BaZrNb2O8 (P-3m1), (11-20) surface, 8.8 Å film by r²SCAN => average nearest-neighbor distance ⟨d_NN⟩ 1.887 Å, film thickness t from the outermost nuclear positions 8.583 Å, closest atom–atom distance 1.740 Å
Zn2Rh2Ba (I4/mmm), (100) surface plane, 9.0 Å slab by r²SCAN => average nearest-neighbor distance ⟨d_NN⟩ 2.587 Å, film thickness t from the outermost nuclear positions 7.423 Å, closest atom–atom distance 2.462 Å